First-principles data

## amorphous Si3N4 with surface densities of 4.3 NH2 and 4.3 NH per nm², reaction N-[C2H6ClSi]* + MoCl5 → N-MoCl4* + [C2H6ClSi]Cl at a full inhibitor layer of dichlorodimethylsilane (bound by SiMe2Cl2 + H* → SiC2H6Cl* + HCl; 2.6 per nm²), less one molecule per cell,, A = 1.16 nm², P = 10 Pa
transition-state theory on optB88-vdW//r2SCAN+rVV10 results
remark: not checked against measurements; a structure isn't fully relaxed; from a constrained structure, not a true saddle; its edge-sharing tetrahedra may be unusually reactive; one patch of a glass that a learned potential made; the slab has a lower form; with estimated vibrations
log10 of the rate constant of the reaction from the adsorbed state in s⁻¹ (400 °C): -19.9

## amorphous SiO2 with 4.1 OH per nm², reaction [C6H5N]H* + MoO2Cl2 → [C6H5N]MoO2Cl* + HCl at a full inhibitor layer of aniline (bound by aniline + OH* → C6H6N* + H2O; 3.4 per nm²), 1.45 nm² cell, gas at 10 Pa
transition-state theory on rev-vdW-DF2//r2SCAN+rVV10 results
remark: not checked against measurements; one patch of a glass that a learned potential made; the slab has a lower form; with estimated vibrations
log10 of the rate constant of the reaction from the adsorbed state in s⁻¹ (400 °C): -0.6

## amorphous Al2O3 with 7.2 OH/nm², reaction O-H* + acetone → O-(acetone·H)*, A = 1.11 nm², P = 10 Pa
transition-state theory on ωB97M-V//r2SCAN+rVV10 results
remark: r2SCAN+rVV10 missed its lab check on sticking probabilities; includes a surface proton's move; one patch of a glass that a learned potential made; the slab has a lower form; with estimated vibrations
log10 of the rate constant of the reaction from the adsorbed state in s⁻¹ (250 °C): -0.7

## amorphous HfO2 with 6.7 OH per nm², reaction O-H* + butanal → O-(butanal·H)*, 1.19 nm² cell, gas at 10 Pa
transition-state theory on ωB97M-V//r2SCAN+rVV10 results
remark: r2SCAN+rVV10 missed its lab check on sticking probabilities; one patch of a glass that a learned potential made; other bonds change too; with estimated vibrations
log10 of the rate constant of the reaction from the adsorbed state in s⁻¹ (250 °C): 2.8

## bare Ru(0001) surface, reaction [C4H11O3P]* + Ru(chd)(CO)3 → [C4H11O3P]Ru(chd)(CO)2* + CO (Ru(chd)(CO)3 = tricarbonyl(1,3-cyclohexadiene)ruthenium) at a full inhibitor layer of butylphosphonic acid (bound by BuPO3H2 → PC4H10O3* + ½ H2; 5.7 per nm²), A = 1.57 nm², P = 10 Pa
transition-state theory on r2SCAN+rVV10 results
remark: not checked against measurements; from a constrained structure, not a true saddle; the reference layer relaxed to a lower form; with estimated vibrations
log10 of the rate constant of the reaction from the adsorbed state in s⁻¹ (250 °C): -66.2